Computed values

When a two-dimensional crystal of BiSbTeSe₂ is calculated with DFT (PBEsol) (remark: doubtful: it includes the strain energy of another functional's geometry), the enthalpy of mixing from the two-dimensional end members BiSbTe₃ and BiSbSe₃ of the same structure type is 15.44 meV per atom.